First-principles data

Q: What does HSE06 give for near-interface V_Si in a SiO2/Si0.75Ge0.25(001) stack (Si0.75Ge0.25 strained to Si) (3.3 angstroms inside the Si0.75Ge0.25 from interface 2, at a site with 1 Ge and 3 Si bonds) (remark: one site in one model; this method missed its lab check)?
A: The isotropic Si-29 hyperfine coupling constant of the atom with the largest spin density, charge state +1 is -255.2 MHz.